- hafnium nickel silicide (Hf6NiSi2) in P-62m, hexagonal, aluminum on the silicon site, 1 in every 6 substituted: r2SCAN+SOC density of states within about 0.4 eV of the Fermi level 0.786 states/eV per atom
- intermetallic Ti3Ni4 in R-3, rhombohedral, rhodium on the titanium site, 1 in every 12 substituted: r2SCAN+rVV10 density of states within about 0.4 eV of the Fermi level 0.759 states/eV per atom